cyclo[CH2CH2CH2CH2CH2CH2] surface species on molybdenum (110) | optB88-vdW//rev-vdW-DF2 (remark: the same calculation in rev-vdW-DF2 missed its lab check on binding energies) | free energy of adsorption with harmonic vibrational contributions at 200 °C and 10 Pa 0.34 eV | free energy of adsorption with harmonic vibrational contributions at 300 °C and 10 Pa 0.56 eV | free energy of adsorption with harmonic vibrational contributions at 400 °C and 10 Pa 0.78 eV
SiBrCl3 adsorbate on a Si/Ti-terminated (131) slab of C54-type TiSi2 (bulk axes a < b < c) | r2SCAN+rVV10//rev-vdW-DF2 (remark: the same calculation in rev-vdW-DF2 missed its lab check on binding energies) | free energy of adsorption with harmonic vibrational contributions at 200 °C and 10 Pa 0.32 eV | free energy of adsorption with harmonic vibrational contributions at 300 °C and 10 Pa 0.56 eV | free energy of adsorption with harmonic vibrational contributions at 400 °C and 10 Pa 0.80 eV